Simulation summary

According to HISS, the vacancy-Cu pair (V_O–Cu_Zn) in zincite (zinc(II) oxide) (spin-polarized, total moment 0 μB at charge state +1 and 1 μB at charge state 0) (remark: a lower electronic state was found; one charge is never the lowest (negative U); such values missed their lab check) has a lattice relaxation energy in charge state +1, starting from the relaxed structure of charge state 0 of 2.95 eV.
At the HISS level, the H-O pair (H_i–O_N) in β-trisilicon tetranitride (nitrogen site having 3 silicon neighbours, mean distance 1.73 Å, excess of spin-up over spin-down worth 0 μB at charge +2 and 1 μB at charge +1) (remark: one charge is never the lowest (negative U); the pair isn't bound at some charges; from an extrapolated curve; such values missed their lab check) shows a lattice relaxation energy in charge state +1, starting from the relaxed structure of charge state +2 of 2.39 eV and an electron–phonon coupling strength (Huang–Rhys factor) in charge state +1, from the geometry of charge state +2 of 53.
At the r2SCAN level, a Zr self-interstitial (Zr_i) in baddeleyite (zirconium oxide) (spin-polarized, total moment 0 μB at charge state +4 and 1 μB at charge state +3) (remark: such values missed their lab check) shows a lattice relaxation energy in charge state +4, starting from the relaxed structure of charge state +3 of 0.78 eV, an electron–phonon coupling strength (Huang–Rhys factor) in charge state +4, from the geometry of charge state +3 of 15, an effective phonon frequency ħΩ for charge state +4 in the +4/+3 configuration coordinate diagram of 43 meV, a lattice relaxation energy in charge state +3, starting from the relaxed structure of charge state +4 of 0.78 eV, an electron–phonon coupling strength (Huang–Rhys factor) in charge state +3, from the geometry of charge state +4 of 15 and an effective phonon frequency ħΩ for charge state +3 in the +4/+3 configuration coordinate diagram of 43 meV.
According to r2SCAN, O-site N (N_O) in ferroelectric orthorhombic hafnium dioxide (oxygen site having 3 hafnium neighbours, mean distance 2.10 Å, excess of spin-up over spin-down worth 0 μB at charge +1 and 1 μB at charge 0) (remark: a lower electronic state was found; such values missed their lab check) has a lattice relaxation energy in charge state +1, starting from the relaxed structure of charge state 0 of 1.48 eV and a lattice relaxation energy in charge state 0, starting from the relaxed structure of charge state +1 of 4.05 eV.
According to r2SCAN, N-site As (As_N) in wurtzite aluminium nitride (spin-polarized, total moment 1 μB at charge state +1 and 0 μB at charge state 0) (remark: such values missed their lab check) has a lattice relaxation energy in charge state +1, starting from the relaxed structure of charge state 0 of 0.63 eV, an electron–phonon coupling strength (Huang–Rhys factor) in charge state +1, from the geometry of charge state 0 of 12, an effective phonon frequency ħΩ for charge state +1 in the +1/0 configuration coordinate diagram of 40 meV, a lattice relaxation energy in charge state 0, starting from the relaxed structure of charge state +1 of 0.78 eV, an electron–phonon coupling strength (Huang–Rhys factor) in charge state 0, from the geometry of charge state +1 of 13 and an effective phonon frequency ħΩ for charge state 0 in the +1/0 configuration coordinate diagram of 50 meV.
At the HSE06 level, Si-site Zn (Zn_Si) in 4H-carborundum [P6_3mc] (at the h site of Si, total magnetic moment 1 μ_B for q = -1 and 0 μ_B for q = -2) (remark: such values missed their lab check) shows a lattice relaxation energy in charge state -1, starting from the relaxed structure of charge state -2 of 0.34 eV, an electron–phonon coupling strength (Huang–Rhys factor) in charge state -1, from the geometry of charge state -2 of 6.2, an effective phonon frequency ħΩ for charge state -1 in the -1/-2 configuration coordinate diagram of 45 meV, a lattice relaxation energy in charge state -2, starting from the relaxed structure of charge state -1 of 0.41 eV, an electron–phonon coupling strength (Huang–Rhys factor) in charge state -2, from the geometry of charge state -1 of 6.7 and an effective phonon frequency ħΩ for charge state -2 in the -1/-2 configuration coordinate diagram of 53 meV.
According to DD-r²SCAN, Mg-site Ga (Ga_Mg) in MgO (magnesia) [Fm-3m] (spin-polarized, total moment 1 μB at charge state 0 and 0 μB at charge state -1) (remark: one charge is never the lowest (negative U); such values missed their lab check) has a lattice relaxation energy in charge state 0, starting from the relaxed structure of charge state -1 of 1.57 eV, an electron–phonon coupling strength (Huang–Rhys factor) in charge state 0, from the geometry of charge state -1 of 23, an effective phonon frequency ħΩ for charge state 0 in the 0/-1 configuration coordinate diagram of 64 meV, a lattice relaxation energy in charge state -1, starting from the relaxed structure of charge state 0 of 1.53 eV, an electron–phonon coupling strength (Huang–Rhys factor) in charge state -1, from the geometry of charge state 0 of 21 and an effective phonon frequency ħΩ for charge state -1 in the 0/-1 configuration coordinate diagram of 68 meV.
At the r²SCAN with HSE06 band edges level, a Re substitutional (Re_Si) in c-elemental silicon (remark: unreliable, as a larger cell changes the relaxation energy greatly) shows a relaxation energy E_rel (electron capture, initial charge 0) of 0.14 eV.
According to HSE06, a Te self-interstitial (Te_i) in zinc-blende cadmium(II) telluride [F-43m] (spin-polarized, total moment 0 μB at charge state +2 and 1 μB at charge state +1) (remark: the same atoms are lower as another defect; from an extrapolated curve; such values missed their lab check) has a lattice relaxation energy in charge state +2, starting from the relaxed structure of charge state +1 of 0.76 eV.
At the r2SCAN level, Ta in an interstitial position (Ta_i) in hexagonal gallium(III) nitride (spin-polarized, total moment 0 μB at charge state +3 and 1 μB at charge state +2) (remark: the same atoms are lower as another defect; from an extrapolated curve; such values missed their lab check) shows a lattice relaxation energy in charge state +2, starting from the relaxed structure of charge state +3 of 0.58 eV and an electron–phonon coupling strength (Huang–Rhys factor) in charge state +2, from the geometry of charge state +3 of 29.
At the DD-r²SCAN level, Sb on Si's site next to a vacancy of Si in zinc-blende SiGe [F-43m] (an ordered alloy, net spin 0 μB at charge +1 and 1 μB at charge 0) (remark: the same atoms are lower as another defect; the spin is unsure; such values missed their lab check) shows a lattice relaxation energy in charge state +1, starting from the relaxed structure of charge state 0 of 0.09 eV, an electron–phonon coupling strength (Huang–Rhys factor) in charge state +1, from the geometry of charge state 0 of 7.0, an effective phonon frequency ħΩ for charge state +1 in the +1/0 configuration coordinate diagram of 12 meV, a lattice relaxation energy in charge state 0, starting from the relaxed structure of charge state +1 of 0.10 eV, an electron–phonon coupling strength (Huang–Rhys factor) in charge state 0, from the geometry of charge state +1 of 7.9 and an effective phonon frequency ħΩ for charge state 0 in the +1/0 configuration coordinate diagram of 13 meV.
At the HSE06 level, Ga-site Hg (Hg_Ga) in zinc-blende gallium(III) phosphide (spin-polarized, total moment 1 μB at charge state 0 and 0 μB at charge state -1) (remark: depends on the cell's size; such values missed their lab check) shows a lattice relaxation energy in charge state 0, starting from the relaxed structure of charge state -1 of 0.06 eV, an electron–phonon coupling strength (Huang–Rhys factor) in charge state 0, from the geometry of charge state -1 of 3.0, an effective phonon frequency ħΩ for charge state 0 in the 0/-1 configuration coordinate diagram of 14 meV, a lattice relaxation energy in charge state -1, starting from the relaxed structure of charge state 0 of 0.08 eV, an electron–phonon coupling strength (Huang–Rhys factor) in charge state -1, from the geometry of charge state 0 of 3.5 and an effective phonon frequency ħΩ for charge state -1 in the 0/-1 configuration coordinate diagram of 18 meV.
According to HISS, an As-vacancy complex (V_C–As_C) in cubic diamond (carbon) (spin-polarized, total moment 2 μB at charge state +1 and 1 μB at charge state 0) (remark: such values missed their lab check) has a lattice relaxation energy in charge state +1, starting from the relaxed structure of charge state 0 of 0.12 eV, an electron–phonon coupling strength (Huang–Rhys factor) in charge state +1, from the geometry of charge state 0 of 3.9, an effective phonon frequency ħΩ for charge state +1 in the +1/0 configuration coordinate diagram of 30 meV, a lattice relaxation energy in charge state 0, starting from the relaxed structure of charge state +1 of 0.23 eV, an electron–phonon coupling strength (Huang–Rhys factor) in charge state 0, from the geometry of charge state +1 of 5.7 and an effective phonon frequency ħΩ for charge state 0 in the +1/0 configuration coordinate diagram of 40 meV.
At the HSE06 level, Ti-site vanadium in anatase titania (spin-polarized, total moment 0 μB at charge state +1 and 1 μB at charge state 0) (remark: such values missed their lab check) shows a lattice relaxation energy in charge state +1, starting from the relaxed structure of charge state 0 of 0.93 eV, an electron–phonon coupling strength (Huang–Rhys factor) in charge state +1, from the geometry of charge state 0 of 19, an effective phonon frequency ħΩ for charge state +1 in the +1/0 configuration coordinate diagram of 43 meV, a lattice relaxation energy in charge state 0, starting from the relaxed structure of charge state +1 of 1.16 eV, an electron–phonon coupling strength (Huang–Rhys factor) in charge state 0, from the geometry of charge state +1 of 24 and an effective phonon frequency ħΩ for charge state 0 in the +1/0 configuration coordinate diagram of 42 meV.
According to DD-r²SCAN, an oxygen divacancy (V_O–V_O) in ordered Hf0.5Zr0.5O2 [Pc] (O site with Hf×2, Zr×1 at ⟨d⟩ = 2.11 Å plus O site with Hf×2, Zr×2 at ⟨d⟩ = 2.19 Å, spin moment 0 μB at q = +2, 1 μB at q = +1) (remark: a lower electronic state was found; such values missed their lab check) has a lattice relaxation energy in charge state +2, starting from the relaxed structure of charge state +1 of 1.23 eV, an electron–phonon coupling strength (Huang–Rhys factor) in charge state +2, from the geometry of charge state +1 of 42, an effective phonon frequency ħΩ for charge state +2 in the +2/+1 configuration coordinate diagram of 24 meV, a lattice relaxation energy in charge state +1, starting from the relaxed structure of charge state +2 of 1.24 eV, an electron–phonon coupling strength (Huang–Rhys factor) in charge state +1, from the geometry of charge state +2 of 42 and an effective phonon frequency ħΩ for charge state +1 in the +2/+1 configuration coordinate diagram of 25 meV.
According to r2SCAN, a vacancy of O in theta-Al2O3 [C2/m] (on the O site with 3 Al neighbours at a mean 1.83 Å, net spin 1 μB at charge +1 and 0 μB at charge 0, in a metastable form at charge 0) (remark: one charge is never the lowest (negative U); such values missed their lab check) has a lattice relaxation energy in charge state +1, starting from the relaxed structure of charge state 0 of 1.57 eV, an electron–phonon coupling strength (Huang–Rhys factor) in charge state +1, from the geometry of charge state 0 of 29, an effective phonon frequency ħΩ for charge state +1 in the +1/0 configuration coordinate diagram of 47 meV, a lattice relaxation energy in charge state 0, starting from the relaxed structure of charge state +1 of 1.51 eV, an electron–phonon coupling strength (Huang–Rhys factor) in charge state 0, from the geometry of charge state +1 of 27 and an effective phonon frequency ħΩ for charge state 0 in the +1/0 configuration coordinate diagram of 48 meV.
At the HISS level, the O-W pair (O_i–W_In) in InGaZnO4 (indium gallium zinc oxide) [P2/m] (with an ordered cation distribution, In sublattice site surrounded by 6 O at 2.19 Å on average, net spin moment 0 μB when the charge is +3 and 1 μB when it is +2, in a metastable geometry when it is +2) (remark: one charge is never the lowest (negative U); such values missed their lab check) shows a lattice relaxation energy in charge state +3, starting from the relaxed structure of charge state +2 of 1.04 eV, an electron–phonon coupling strength (Huang–Rhys factor) in charge state +3, from the geometry of charge state +2 of 32, an effective phonon frequency ħΩ for charge state +3 in the +3/+2 configuration coordinate diagram of 28 meV, a lattice relaxation energy in charge state +2, starting from the relaxed structure of charge state +3 of 1.10 eV, an electron–phonon coupling strength (Huang–Rhys factor) in charge state +2, from the geometry of charge state +3 of 35 and an effective phonon frequency ħΩ for charge state +2 in the +3/+2 configuration coordinate diagram of 27 meV.
At the r2SCAN level, Ti-site Au (Au_Ti) in antiferrodistortive strontium titanium oxide (spin-polarized, total moment 1 μB at charge state -2 and 0 μB at charge state -3) (remark: one charge is never the lowest (negative U); a lower electronic state was found; depends on the cell's size; may include a distortion of the host itself; such values missed their lab check) shows a lattice relaxation energy in charge state -2, starting from the relaxed structure of charge state -3 of 1.38 eV and a lattice relaxation energy in charge state -3, starting from the relaxed structure of charge state -2 of 1.40 eV.
At the HSE06 level, O-site N (N_O) in hafnon (hafnium orthosilicate) (net magnetization 1 μB (q = +2), 0 μB (q = +1), metastable geometry for q = +1) (remark: one charge is never the lowest (negative U); the same atoms are lower as another defect; such values missed their lab check) shows a lattice relaxation energy in charge state +2, starting from the relaxed structure of charge state +1 of 1.25 eV, an electron–phonon coupling strength (Huang–Rhys factor) in charge state +2, from the geometry of charge state +1 of 27, an effective phonon frequency ħΩ for charge state +2 in the +2/+1 configuration coordinate diagram of 40 meV, a lattice relaxation energy in charge state +1, starting from the relaxed structure of charge state +2 of 1.33 eV, an electron–phonon coupling strength (Huang–Rhys factor) in charge state +1, from the geometry of charge state +2 of 28 and an effective phonon frequency ħΩ for charge state +1 in the +2/+1 configuration coordinate diagram of 41 meV.
At the DD-r²SCAN level, Ga-site Sb (Sb_Ga) in cubic gallium(III) arsenide (spin-polarized, total moment 1 μB at charge state +1 and 0 μB at charge state 0) (remark: such values missed their lab check) shows a lattice relaxation energy in charge state +1, starting from the relaxed structure of charge state 0 of 0.14 eV, an electron–phonon coupling strength (Huang–Rhys factor) in charge state +1, from the geometry of charge state 0 of 12, an effective phonon frequency ħΩ for charge state +1 in the +1/0 configuration coordinate diagram of 11 meV, a lattice relaxation energy in charge state 0, starting from the relaxed structure of charge state +1 of 0.13 eV, an electron–phonon coupling strength (Huang–Rhys factor) in charge state 0, from the geometry of charge state +1 of 10 and an effective phonon frequency ħΩ for charge state 0 in the +1/0 configuration coordinate diagram of 11 meV.
According to DD-r²SCAN, W-site Ti (Ti_W) in 2H-tungsten(IV) selenide (spin-polarized, total moment 1 μB at charge state -1 and 0 μB at charge state -2) (remark: an unsure charge correction; such values missed their lab check) has a lattice relaxation energy in charge state -1, starting from the relaxed structure of charge state -2 of 0.02 eV, an electron–phonon coupling strength (Huang–Rhys factor) in charge state -1, from the geometry of charge state -2 of 1.2, an effective phonon frequency ħΩ for charge state -1 in the -1/-2 configuration coordinate diagram of 16 meV, a lattice relaxation energy in charge state -2, starting from the relaxed structure of charge state -1 of 0.02 eV, an electron–phonon coupling strength (Huang–Rhys factor) in charge state -2, from the geometry of charge state -1 of 1.2 and an effective phonon frequency ħΩ for charge state -2 in the -1/-2 configuration coordinate diagram of 17 meV.
At the HISS level, an O self-interstitial (O_i) in A-type lanthanum(III) oxide (net magnetization 0 μB (q = +2), 1 μB (q = +1), metastable geometry for q = +1) (remark: one charge is never the lowest (negative U); from an extrapolated curve; such values missed their lab check) shows a lattice relaxation energy in charge state +2, starting from the relaxed structure of charge state +1 of 3.32 eV and a lattice relaxation energy in charge state +1, starting from the relaxed structure of charge state +2 of 4.65 eV.
At the HSE06 level, F on O's site in cubic Y2O3 [Ia-3] (net spin 1 μB at charge 0 and 0 μB at charge -1, in a metastable form at charge -1) (remark: a lower electronic state was found; such values missed their lab check) shows a lattice relaxation energy in charge state 0, starting from the relaxed structure of charge state -1 of 0.91 eV, an electron–phonon coupling strength (Huang–Rhys factor) in charge state 0, from the geometry of charge state -1 of 22, an effective phonon frequency ħΩ for charge state 0 in the 0/-1 configuration coordinate diagram of 34 meV, a lattice relaxation energy in charge state -1, starting from the relaxed structure of charge state 0 of 0.74 eV, an electron–phonon coupling strength (Huang–Rhys factor) in charge state -1, from the geometry of charge state 0 of 18 and an effective phonon frequency ħΩ for charge state -1 in the 0/-1 configuration coordinate diagram of 32 meV.
At the DD-r²SCAN level, an oxygen divacancy (V_O–V_O) in α-quartz silicon dioxide [P3_221] (net magnetization 1 μB (q = +1), 0 μB (q = 0), metastable geometry for q = 0) (remark: one charge is never the lowest (negative U); such values missed their lab check) shows a lattice relaxation energy in charge state +1, starting from the relaxed structure of charge state 0 of 1.35 eV, an electron–phonon coupling strength (Huang–Rhys factor) in charge state +1, from the geometry of charge state 0 of 29, an effective phonon frequency ħΩ for charge state +1 in the +1/0 configuration coordinate diagram of 38 meV, a lattice relaxation energy in charge state 0, starting from the relaxed structure of charge state +1 of 1.37 eV, an electron–phonon coupling strength (Huang–Rhys factor) in charge state 0, from the geometry of charge state +1 of 27 and an effective phonon frequency ħΩ for charge state 0 in the +1/0 configuration coordinate diagram of 43 meV.
At the HISS level, vanadium (V, which isn't a vacancy) on Sn's site in rutile SnO2 [P42/mnm] (net spin 1 μB at charge +2 and 0 μB at charge +1) (remark: such values missed their lab check) shows a lattice relaxation energy in charge state +2, starting from the relaxed structure of charge state +1 of 1.54 eV, an electron–phonon coupling strength (Huang–Rhys factor) in charge state +2, from the geometry of charge state +1 of 49, an effective phonon frequency ħΩ for charge state +2 in the +2/+1 configuration coordinate diagram of 28 meV, a lattice relaxation energy in charge state +1, starting from the relaxed structure of charge state +2 of 1.42 eV, an electron–phonon coupling strength (Huang–Rhys factor) in charge state +1, from the geometry of charge state +2 of 46 and an effective phonon frequency ħΩ for charge state +1 in the +2/+1 configuration coordinate diagram of 27 meV.
According to DD-r²SCAN, Te on O's site in bixbyite In2O3 [Ia-3] (net spin 1 μB at charge +1 and 0 μB at charge 0) (remark: one charge is never the lowest (negative U); such values missed their lab check) has a lattice relaxation energy in charge state +1, starting from the relaxed structure of charge state 0 of 1.09 eV, an electron–phonon coupling strength (Huang–Rhys factor) in charge state +1, from the geometry of charge state 0 of 59, an effective phonon frequency ħΩ for charge state +1 in the +1/0 configuration coordinate diagram of 16 meV, a lattice relaxation energy in charge state 0, starting from the relaxed structure of charge state +1 of 1.07 eV, an electron–phonon coupling strength (Huang–Rhys factor) in charge state 0, from the geometry of charge state +1 of 59 and an effective phonon frequency ħΩ for charge state 0 in the +1/0 configuration coordinate diagram of 15 meV.
At the DD-r²SCAN level, Ga-site Re (Re_Ga) in β-gallia [C2/m] (Ga site type: 4 × O at mean 1.84 Å, spin polarization 0 μB at q = +4 and 1 μB at q = +3, metastable minimum used for q = +3) (remark: such values missed their lab check) shows a lattice relaxation energy in charge state +4, starting from the relaxed structure of charge state +3 of 1.35 eV and a lattice relaxation energy in charge state +3, starting from the relaxed structure of charge state +4 of 1.73 eV.
At the HISS level, the Zn vacancy (V_Zn) in zinc-blende ZnS (spin-polarized, total moment 1 μB at charge state -1 and 0 μB at charge state -2) (remark: one charge is never the lowest (negative U); such values missed their lab check) shows a lattice relaxation energy in charge state -1, starting from the relaxed structure of charge state -2 of 0.45 eV, an electron–phonon coupling strength (Huang–Rhys factor) in charge state -1, from the geometry of charge state -2 of 23, an effective phonon frequency ħΩ for charge state -1 in the -1/-2 configuration coordinate diagram of 17 meV, a lattice relaxation energy in charge state -2, starting from the relaxed structure of charge state -1 of 0.57 eV, an electron–phonon coupling strength (Huang–Rhys factor) in charge state -2, from the geometry of charge state -1 of 28 and an effective phonon frequency ħΩ for charge state -2 in the -1/-2 configuration coordinate diagram of 18 meV.
According to DD-r²SCAN, a vacancy of La in rhombohedral LaAlO3 [R-3c] (net spin 2 μB at charge -1 and 1 μB at charge -2) (remark: from an extrapolated curve; such values missed their lab check) has a lattice relaxation energy in charge state -1, starting from the relaxed structure of charge state -2 of 1.08 eV and an electron–phonon coupling strength (Huang–Rhys factor) in charge state -1, from the geometry of charge state -2 of 36.
At the HISS level, Zr-site La (La_Zr) in zircon-type ZrSiO4 (spin-polarized, total moment 1 μB at charge state 0 and 0 μB at charge state -1) (remark: such values missed their lab check) shows a lattice relaxation energy in charge state 0, starting from the relaxed structure of charge state -1 of 1.01 eV, an electron–phonon coupling strength (Huang–Rhys factor) in charge state 0, from the geometry of charge state -1 of 24, an effective phonon frequency ħΩ for charge state 0 in the 0/-1 configuration coordinate diagram of 34 meV, a lattice relaxation energy in charge state -1, starting from the relaxed structure of charge state 0 of 1.82 eV, an electron–phonon coupling strength (Huang–Rhys factor) in charge state -1, from the geometry of charge state 0 of 44 and an effective phonon frequency ħΩ for charge state -1 in the 0/-1 configuration coordinate diagram of 37 meV.